compound & space group & system & functional & remark & ΔH_f [eV per atom] \\
\hline
Zr3Mo4Mn6B & P63/mmc & - & GGA-PBE & - & 0.2 \\
BiFeAl2O6 & R3 & - & GGA-PBEsol & not the ground state & -2.0 \\
SrAg4BaO4 & C2 & - & vdW-DF-cx & doubtful: it includes the strain energy of another functional's geometry & -1.2 \\
TiCl3 (titanium trichloride) & - & 2D sheet & GGA-PBEsol & - & -1.7 \\